Computed values

| compound | space group | functional | remark | V/N [Å^3/atom] |
|---|---|---|---|---|
| La2RuIr3 | P63/mmc | PET-OMat-S (machine-learned potential) | - | 19.2 |
| TiSn2TaSe8 | P2/m | r²SCAN+D3(BJ) | - | 24.7 |
| NiAgAl2 | Fm-3m | HSE03 | - | 14.0 |
| HgZnSn2Sb4 | Ama2 | DFT-PBEsol | - | 32.8 |
| Ba3Ta2TiO9 | P-3m1 | DFT (r2SCAN) | - | 13.5 |
| Sr3Pt | P6322 | hybrid DFT (HSE06) | - | 42.9 |
| BaCaZn | C2/m | WC | doubtful: it relaxed to a cell whose proportions differ from the given one's by over 8% | 35.4 |
| LaFeCuAl5 | C2 | SevenNet-l3i5 (machine-learned potential) | - | 17.5 |